Computed values

compound & symmetry & system & theory & remark & top zone-centre optical mode [cm⁻¹] \\
\hline
Si₇C & Pmm2 & keeping the Ge₇C lattice & GFN1-xTB (tight binding) & without LO-TO splitting & 512 \\